Y4GeSe3 [I4/mmm] by PBEsol -> bulk modulus 82 GPa
Sc3ZrN4 [Cmmm] by PBEsol -> bulk modulus 228 GPa
NdTiGe [P4/nmm] by r²SCAN -> bulk modulus 79 GPa
CHf₃Sn [Cmcm] by r²SCAN+rVV10 -> bulk modulus 149 GPa
Cd₂HgSe₃ [Cc] by r²SCAN -> bulk modulus 51 GPa
As₂Ge₃Te₆ [R3̄m] by r²SCAN+D4 -> bulk modulus 39 GPa
Cu4TeSe3 [Pmn21] by r²SCAN+rVV10 -> bulk modulus 74 GPa
Ca₂HgSe₃ [Cc] by r²SCAN+rVV10 -> bulk modulus 40 GPa